crystal  functional  remark  TS Al···C distance (bond cleavage) [Å]  TS imaginary mode frequency with a frozen slab (absolute value) [cm^-1]  Bader charge on the adsorbate in the transition state (net) [e]  zero-point energy contribution to the forward activation barrier [eV]
Al(CH3)I2(a) → AlI2(a) + CH3(a), Al3Sc(111), Al/Sc termination  rev-vdW-DF2  -  2.50  162  -1.29  -0.03
Al(C2H5)Cl2(a) → AlCl2(a) + C2H5(a), IrAl(110), Al/Ir termination  rev-vdW-DF2  an earlier saddle may be higher  2.85  41  0.31  0.00